1. Ba2Rh3O8 (space group No. 12): r2SCAN shifted to the HSE06 gap calculated absorption onset relative to the band gap 0.09 eV, E_onset (direct absorption, α = 10/μm) 1.67 eV, direct contribution to the absorption coefficient at 589 nm 46 per μm, ideal solar conversion efficiency of a 0.5 micron thick PV cell without phonon-assisted absorption 27.7 %
2. EuGaF6 (space group No. 225): DFT (r2SCAN) J_s 0.50 T
3. Tl4Ce3InS8 (space group No. 166): r2SCAN+rVV10 net magnetic moment μ 0.06 μB per atom
4. NdMoBO6 (space group No. 14): DFT (r2SCAN) ΔE_f -2.79 eV per atom